BaF$_2$ (P-62m, No. 189)
functional: r²SCAN shifted to the HSE06 gap
n$_∞$: 1.56
high-frequency relative permittivity: 2.43
n(589 nm): 1.57
birefringence Δn at long wavelengths: 0.009
589 nm birefringence: 0.009
Abbe number: 90
measured: BaF2 (Fm-3m): refractive index 1.47 (nominal over transparency range), electronic permittivity 2.1

cubic TlHg2UBr6 (Fm-3m, No. 225)
functional: r²SCAN+U shifted to the HSE06 gap
n$_∞$: 2.02
high-frequency relative permittivity: 4.09
n(589 nm): 2.08
optical absorption edge at 1 μm⁻¹ (direct transitions only): 1.68 eV
calculated E$_{onset}$ − E$_g$: 0.04 eV
optical absorption edge at 10 μm⁻¹ (direct transitions only): 2.71 eV